* indium gallium zinc oxide (P2/m), substitutional lithium impurity at the zinc site next to a substitutional lithium impurity at the zinc site (LiZn–LiZn), Ga and Zn ordered in rows, charge -1, spin 1/2, about Cs symmetry, nucleus: Zn with 4 O at 1.96 to 2.03 Å, 4.11 Å from the atom with the most spin, mean of 2 alike: HSE06 (remark: the isotropic part lacks core polarization) isotropic ⁶⁷Zn hyperfine coupling a -1.13 MHz, axial ⁶⁷Zn hyperfine coupling b (A∥ = a + 2b) 0.19 MHz